Calculations on TiO2 (rutile) ((101) film retaining 25% of the pseudomorphic strain on MoO2, P1 structure) with DFT (PBEsol) (remark: not checked against measurements; its symmetry isn't settled) yield a strain energy relative to the stress-free cell of 6.0 meV per formula unit, a mean in-plane stress (positive if tensile) of 3.0 GPa, a strain imposed on the film's plane through the basal lattice constant (positive if tensile) of 1.37 % and a strain imposed on the film's plane through lattice constant c (positive if tensile) of -1.41 %. With DFT (r2SCAN), we obtain for an O atom (bonded to 3 In and 1 Ga; 2.62 Å from the defect) at an O vacancy (charge 0; the missing O was bonded to 2 In and 1 Zn; nearest metals Zn at 1.7 Å, In at 1.8 Å, In at 2.2 Å, Zn at 2.7 Å and Zn at 3.1 Å) in amorphous-phase InGaZnO4 (remark: such values missed their lab check; a learned potential made the glass) a quadrupole coupling C_Q of ¹⁷O of -1.52 MHz and a field-gradient asymmetry η of 0.62. Calculations on cleavage of a bond to I in SiI3N(C(CH3)(NCH3))(CH3)* forming SiI2N(C(CH3)(NCH3))(CH3)* and I* on CsCl-type RuSi(110) terminated by a mixed Ru/Si layer with harmonic transition-state theory on rev-vdW-DF2 (remark: this method missed its lab check on barriers; a lower, chelated state may have been missed) yield a log10 of the forward rate constant in s⁻¹ (200 °C) of 11.6, a log10 of the forward rate constant in s⁻¹ (300 °C) of 11.7 and a log10 of the forward rate constant in s⁻¹ (400 °C) of 11.8. Calculations on the gas-phase dissociation CuMe → Cu + CH3 with ωB97M-V//ωB97X-D3(BJ) (remark: not checked against measurements) yield a bond dissociation energy at 0 K of 2.45 eV. With LAK, we obtain for Li2In (space group Cmcm) (r2SCAN structure, axes c < a < b) a ballistic conductance per area (across the (111) plane) of 0.507 ×10¹⁵ S/m². With LAK, we obtain for F on O's site in a stack of amorphous Al2O3 between TaN(001) electrodes with 4.8 more O per nm² (interface #1, 2.1 Å from the electrode's outermost atomic layer, first shell of 2 Al and 1 Ta, 8.0×10¹³/cm²) (remark: one site in one model; not checked against measurements) a formation energy at the electrode's Fermi level (against F2 molecules and O2 molecules) of -0.27 eV. Calculations on the reaction C5H15N2OSi* + H* → C5H16N2OSi at a full inhibitor layer of tris(dimethylamino)(methyl)silane (bound by SiMe(NMe2)3 + H* → SiC5H15N2* + C2H7N; 1.4 per nm²) on amorphous SiO2 surface with an OH density of 4.1 nm⁻² (lateral cell area: 1.45 nm²) with optB88-vdW//r2SCAN+rVV10 (remark: r2SCAN+rVV10 missed its lab check on layers' densities and losses; one patch of a glass that a learned potential made; the slab has a lower form) yield a reaction energy (to the separated products) of 5.21 eV. Calculations on Pt(MeCp)Me3 adsorbed on hydroxylated wurtzite ZnO(10-10), with 3.0 terminal OH, 3.0 bridging OH and 3.0 H2O per nm² (not dissociated, surface concentration 0.75E14 cm-2) with RPBE-D3//r2SCAN+rVV10 (remark: not checked against measurements) yield an adsorption energy (negative if bound) of -0.70 eV. Calculations on Cr on In's site in bixbyite In2O3 (space group Ia-3) (on the In site with 6 O neighbours at a mean 2.19 Å, net spin 1 μB at charge +2 and 2 μB at charge +1) with DD-r2SCAN (remark: the host also self-traps holes; such values missed their lab check) yield a vertical photoionization energy (hole release from charge +2) of 2.09 eV. With ωB97M-V//ωB97X-D3(BJ), we obtain for the gas-phase dissociation Zr(NMe2)2(OH)⁺ → Zr(NMe2)2 + OH⁺ (remark: not checked against measurements; a ground state's spin is unsure; spin-contaminated) a dissociation energy at 0 K of 13.08 eV. With DFT (r2SCAN), we obtain for the N–vacancy complex (N_O–Va_O) in baddeleyite (zirconia) (ground-state structure at each charge state q) (remark: not checked against measurements) a relaxation volume (charge +1, Fermi level at the valence band top) of 1.0 Å³, a relaxation volume (charge +1, Fermi level at the conduction band bottom) of 1.2 Å³, a slope of the formation energy with tensile biaxial strain in the (001) plane (charge +1, Fermi level at the valence band top) of 22 meV/% and a slope of the formation energy with tensile strain under uniaxial stress along [100] (charge +1, Fermi level at the valence band top) of 9 meV/%. Calculations on CH3C(CH)CH3(a) → CH3C(C)CH3(a) + H(a) on the Ru(10-11) facet with harmonic transition-state theory on RPBE//rev-vdW-DF2 yield a log10 of the forward rate constant in s⁻¹ (200 °C) of 13.0, a log10 of the forward rate constant in s⁻¹ (300 °C) of 13.1, a log10 of the forward rate constant in s⁻¹ (400 °C) of 13.1 and a log10 of the backward rate constant in s⁻¹ (300 °C, per site at unit coverages) of 7.0. With DFT (r2SCAN), we obtain for substitutional Ti on the Ga site (Ti_Ga) in zincblende gallium phosphide (space group F-43m, #216) a Bader charge of the Ti atom (defect charge +1) of 1.64 e, a Bader charge of the Ti atom (defect charge 0) of 1.52 e and a Bader charge of the Ti atom (defect charge -1) of 1.35 e. Calculations on the third intermediate in the aqueous cleavage of the Si-N bond of Si(NH2)3-NH2 (a cluster model of silicon nitride) by water (helped by NH3) (3 further explicit waters, etchant at 1 mol/L, associative path; at this point: adduct) with B3LYP-D4/C-PCM yield a Si-N distance (bond to the leaving group) of 2.162 Å, a Si-O distance (new bond) of 1.710 Å and an angle between the new bond and the bond to the leaving group of 179 degrees. With ωB97M-V/SMD//B3LYP-D4, we obtain for H2F3⁻-induced splitting of Si(OH)2F-OSiH3 (SiO2 model cluster) at its Si–O bond under aqueous conditions (3 extra explicit H2O, [etchant] = 1 M, associative pathway) (remark: this method missed its lab check) an electronic energy of the reactant complex relative to the separated reactants of -52.6 kJ/mol, an electronic energy of the first transition state relative to the separated reactants (Si-F forms) of -45.5 kJ/mol, an electronic energy of the intermediate relative to the separated reactants (adduct) of -72.1 kJ/mol, an electronic energy of the second transition state relative to the separated reactants (Si-O breaks and 2 H transfers) of -40.3 kJ/mol and an electronic energy of the product complex relative to the separated reactants of -64.8 kJ/mol. Calculations on H migration by the interstitial mechanism in Ni2Al3 (space group P-3m1) with r2SCAN+rVV10 on rescaled r2SCAN geometries (remark: not checked against measurements) yield a migration barrier for diffusion in three dimensions (without zero-point energy) of 0.67 eV and a migration barrier for diffusion in three dimensions (with zero-point energy from r2SCAN) of 0.64 eV.